1. AgPd(SO4)2 (C2/m): r²SCAN bulk over shear modulus 2.29, longitudinal sound speed 4.41 km/s, transverse sound speed 2.32 km/s, mean sound speed 2.59 km/s, Debye temperature 329 K, minimum lattice thermal conductivity 0.92 W/(m K)
2. In₂SnSr (P2₁/m): r²SCAN nearest neighbours (In–In) 2.84 Å, nearest neighbours (In–Sn) 2.88 Å, nearest neighbours (Sr–In) 3.41 Å